1. bare RuAl(110), Cl atom (bonded to Mo) of intact adsorbed MoOCl4, coverage 1.00 per nm²: r2SCAN+rVV10 (remark: at best metastable, as a reacted form is lower) Cl-Mo bond distance 2.30 Å, height above the topmost non-hydrogen atom of the adsorbate-free surface 4.4 Å
2. dried amorphous SiO2, with strained, exposed Si and 1.4 free OH per nm², Cl atom (in Cl4MoO; bonded to Mo; accepting an H bond from O; one of 4 alike) of reacted MoOCl4 (inserted into a surface Si-O bond), coverage 0.69 per nm²: r2SCAN+rVV10 (remark: one small patch, and a learned potential made the glass; the surface is metastable, as it has a lower form; other products may be lower) Cl-Mo bond distance 2.36 Å, H···acceptor distance of the hydrogen bond accepted from O 2.35 Å, height above the topmost non-hydrogen atom of the adsorbate-free surface 1.9 Å
3. bare Co(0001) surface, Cl atom (in Cl4Mo; bonded to Mo, and to 2 Co of the surface) of reacted MoCl5 (split into Cl4Mo (on Co) and Cl (on Co)), areal coverage of 1.19 per square nanometer: r2SCAN+rVV10 (remark: other products may be lower) Cl-Mo bond distance 2.41 Å, minimum Cl–Co bond distance to the substrate 2.43 Å, length of the longest bond from chlorine to surface cobalt 2.58 Å, height above the topmost non-hydrogen atom of the adsorbate-free surface 2.3 Å
4. TiN(111), with a full layer of O in the places of the next N, and H on one O in three, Cl atom (bonded to Mo; accepting an H bond from O; one of 3 alike) of intact adsorbed MoCl5, coverage 1.08 per nm²: r2SCAN+rVV10 (remark: an idealized termination; may be in another magnetic state; a bond of the surface opens) Cl-Mo bond distance 2.34 Å, H···acceptor distance of the hydrogen bond accepted from O 2.19 Å, height above the topmost non-hydrogen atom of the adsorbate-free surface 3.0 Å
5. a-HfO2 functionalized with OH at 6.7 groups/nm², Cl atom (in Cl4MoO; bonded to Mo, and to Hf of the surface) of reacted MoOCl4 (split into Cl3MoO (on O) and Cl (on Hf)), areal coverage of 0.84 per square nanometer: r2SCAN+rVV10 (remark: one small patch, and a learned potential made the glass; other products may be lower) Cl-Mo bond distance 2.91 Å, adsorbate–substrate bond distance d(Cl–Hf) 2.55 Å, height above the topmost non-hydrogen atom of the adsorbate-free surface 0.9 Å
6. Mo(110)-(2×1) with 0.5 ML of O in threefold hollow sites, Cl atom (in Cl4Mo; bonded to Mo, and to Mo of the surface) of reacted MoCl5 (split into Cl4Mo (on Mo and O) and Cl (on Mo)), areal coverage of 0.89 per square nanometer: r2SCAN+rVV10 (remark: other products may be lower) Cl-Mo bond distance 2.43 Å, adsorbate–substrate bond distance d(Cl–Mo) 2.63 Å, height above the topmost non-hydrogen atom of the adsorbate-free surface 1.3 Å